DFT results

With r2SCAN+rVV10, we obtain for a free-standing (001) film of 6 cation layers cut from tetragonal (P42/nmc) ZrO2 (indexed on a 3.6 × 3.6 × 5.2 Å cell, with 1 × (O replaced by 2 F) on each face per 26 Å² cell) (remark: not checked against measurements; the film left that phase as it relaxed, and what it became depends on the search) an interlayer relaxation between cation layers 1 and 2 relative to the bulk (numbered from the surface, averaged over both faces) of 3.1 %, an interlayer relaxation between cation layers 2 and 3 relative to the bulk (numbered from the surface, averaged over both faces) of 3.1 % and an interlayer relaxation between cation layers 3 and 4 relative to the bulk (numbered from the surface, averaged over both faces) of 3.1 %.